First-principles data

Formula	System	Functional	Remark	Result
clean (111) facet of Cu	reaction HfCl4 → HfCl3* + Cl* at a full inhibitor layer of p-toluidine (bound by toluidine → C7H8N* + ½ H2; 4.0 per nm²), A = 1.48 nm², P = 10 Pa	transition-state theory on optB88-vdW//r2SCAN+rVV10	not checked against measurements; from a constrained structure, not a true saddle; the inhibitors move aside, over an unknown barrier; the product can fall back, so it assumes a further step that takes 1 s; the top may be a constrained point on the way into the layer; with estimated vibrations	log10 of the net rate per site in s⁻¹ at 150 °C, ignoring competing reactions -10.8; log10 of the net rate per site in s⁻¹ at 250 °C, ignoring competing reactions -11.1; log10 of the net rate per site in s⁻¹ at 350 °C, ignoring competing reactions -11.2
chlorinated (-111) surface of monoclinic HfO2 with terminal and bridging Cl coverages of 2.3 and 6.9 nm⁻², respectively	tetrakis(tert-butoxo)hafnium adsorbed, 1.31 nm² supercell	rev-vdW-DF2//r2SCAN+rVV10	not checked against measurements; includes the strain of a crowded layer	adsorption energy for molecular (undissociated) adsorption, negative if favorable -0.87 eV
O-covered TiN(111) (1 ML O in the sites the next N layer would occupy), 1/3 of the O carrying H	reaction Mo(PhEt)2 → Mo(PhEt)* + PhEt (Mo(PhEt)2 = bis(ethylbenzene)molybdenum), A = 1.62 nm², P = 10 Pa	transition-state theory on r2SCAN+rVV10	this method missed its lab check on sticking probabilities; from a constrained structure, not a true saddle; its electronic state is in doubt; with estimated vibrations	log10 A (s⁻¹), reaction from the adsorbed state, 250 °C 13.4; log10(k/s⁻¹) from the adsorbed state at 250 °C -14.8
CpCo(CO)2-exposed amorphous SiO2 (4.1 OH·nm⁻²) carrying O-Co(CO)2* from reaction with O-H*, with CpH released	reaction Co(CO)2* + H2 → Co(CO)(H2)* + CO, 1.45 nm² supercell	optB88-vdW//r2SCAN+rVV10	not checked against measurements; one patch of a glass that a learned potential made; the precursor's own reaction is doubtful; the slab has a lower form	ΔE_rxn (separated reactants → adsorbed products) 1.16 eV; reaction energy including product desorption, relative to the separated reactants 1.47 eV; by-product desorption energy 0.31 eV
Cu2O(100) model of the Cu native oxide, with 5.6 bridging OH sites per nm²	reaction O-[C4H12NSi]* + HfCl4 → O-HfCl3* + [C4H12NSi]Cl at a full inhibitor layer of bis(dimethylamino)dimethylsilane (bound by SiMe2(NMe2)2 + H* → SiC4H12N* + C2H7N; 1.4 per nm²), less one molecule per cell,, 1.43 nm² supercell	r2SCAN+rVV10	-	QTAIM charge of the reacting O atom at the transition state -1.33 e; QTAIM charge of the reacting Si atom at the transition state 2.92 e; QTAIM charge of the reacting Cl atom at the transition state -0.65 e
clean (111) facet of Rh	reaction [C6H5N]H* + Hf(NMe2)4 → [C6H5N]Hf(NMe2)3* + HNMe2 (Hf(NMe2)4 = tetrakis(dimethylamido)hafnium) at a full inhibitor layer of aniline (bound by aniline → C6H6N* + ½ H2; 3.0 per nm²), A = 0.99 nm², P = 10 Pa	transition-state theory on rev-vdW-DF2//r2SCAN+rVV10	not checked against measurements; its electronic state is in doubt; r2SCAN+rVV10's magnetism here may be an artefact; with estimated vibrations	Arrhenius activation energy of the reaction from the adsorbed state at 250 °C 0.56 eV; log10(k/s⁻¹) from the adsorbed state at 250 °C 3.0; log kb (base 10, backward reaction, s⁻¹) at 250 °C 6.7; Ea for desorption of the gaseous product (Arrhenius, 250 °C) 0.65 eV; log10 k in s⁻¹ for the product desorption step at 250 °C 12.0; log10 of the reactive sticking coefficient at 250 °C -8.0
hydroxylated rutile SnO2(110), with 4.7 terminal OH and 4.7 bridging OH per nm²	reaction O-H* + Ru(EtCp)2 → O-Ru(EtCp)* + EtCpH (Ru(EtCp)2 = bis(ethylcyclopentadienyl)ruthenium) at a full inhibitor layer of (dimethylamino)trimethylsilane (bound by SiMe3(NMe2) + H* → SiC3H9* + C2H7N; 2.3 per nm²), 1.29 nm² supercell	HSE06-D3(BJ)//r2SCAN+rVV10	not checked against measurements; from a constrained structure, not a true saddle; its electronic state is in doubt; sensitive to the slab's thickness	saddle-point energy relative to the isolated reactants 6.02 eV; activation barrier from the adsorbed state 6.58 eV; shift of the transition-state energy by the inhibitor, inhibited less uninhibited surface, each at its best site 4.44 eV
clean (0001) facet of Ru	reaction C7H5O* + H2 → benzaldehyde + H* at a full inhibitor layer of benzaldehyde (bound by benzaldehyde → C7H5O* + ½ H2; 2.5 per nm²), A = 1.57 nm², P = 10 Pa	transition-state theory on rev-vdW-DF2//r2SCAN+rVV10	r2SCAN+rVV10 missed its lab check on layers' densities and losses	log kb (base 10, backward reaction, s⁻¹) at 250 °C 6.9; Ea for desorption of the gaseous product (Arrhenius, 250 °C) 2.85 eV; log10 k in s⁻¹ for the product desorption step at 250 °C -7.5; log10 of the reactive sticking coefficient at 250 °C -17.7
amorphous Si3N4 with surface densities of 4.3 NH2 and 4.3 NH per nm²	reaction N-H* + Hf(NMe2)4 → N-Hf(NMe2)3* + HNMe2 (Hf(NMe2)4 = tetrakis(dimethylamido)hafnium) at a full inhibitor layer of pinacolborane (bound by HBpin + H* → BC6H12O2* + H2; 1.7 per nm²), less one molecule per cell,, A = 1.16 nm², P = 10 Pa	transition-state theory on r2SCAN+rVV10	not checked against measurements; crowded by its periodic images; its edge-sharing tetrahedra may be unusually reactive; one patch of a glass that a learned potential made; the slab has a lower form; with estimated vibrations	Arrhenius activation energy of the reaction from the adsorbed state at 250 °C 0.21 eV; log10 A (s⁻¹), reaction from the adsorbed state, 250 °C 13.1; log10(k/s⁻¹) from the adsorbed state at 250 °C 11.1
wurtzite-type CoO(0001) surface with a bridging OH coverage of 5.7 nm⁻² (model of the native oxide of Co)	reaction O-H* + RuCpEt(CO)2 → O-RuEt(CO)2* + CpH (RuCpEt(CO)2 = dicarbonyl(cyclopentadienyl)(ethyl)ruthenium), 1.40 nm² supercell	rev-vdW-DF2//r2SCAN+rVV10	not checked against measurements; this method nearly closes the oxide's gap	ΔE_rxn (separated reactants → adsorbed products) -0.13 eV; reaction energy including product desorption, relative to the separated reactants 0.08 eV; by-product desorption energy 0.22 eV
pristine Si–Co–Si trilayer-terminated CoSi2(111)	aniline adsorbed, 1.10 nm² supercell	RPBE//r2SCAN+rVV10	not checked against measurements	adsorption energy for molecular (undissociated) adsorption, negative if favorable -0.05 eV
Pt(111) (clean) vs. a-SiO2 (4.1 OH nm⁻²)	initial uptake of MoOCl4 with no inhibitor, gas-phase precursor at a pressure of 10 Pa	transition-state theory on r2SCAN+rVV10 (no better than guessing on published processes)	this method missed its lab check on sticking probabilities; first steps on ideal surfaces, not a film's selectivity; one patch of a glass that a learned potential made; the slab has a lower form; this approach missed its lab check on selectivity; uptake on Pt(111) may be too high	log10[uptake rate on Pt(111) / uptake rate on SiO2] at 250 °C 1.2; log10[uptake rate on Pt(111) / uptake rate on SiO2] at 400 °C 1.8; log10[uptake rate on Pt(111) / uptake rate on SiO2] at 550 °C 2.1